DFT results

Within a fit to the RPA's screening (on r2SCAN's bands), NbNi₂ScSn₂ in I-42d, tetragonal is found to have a range-separation parameter of the model dielectric function of 1.37 Å⁻¹.
Within DFT (r2SCAN), Au₁₃Pd₃ in Amm2, orthorhombic is found to have a formation energy of -0.1 eV per atom.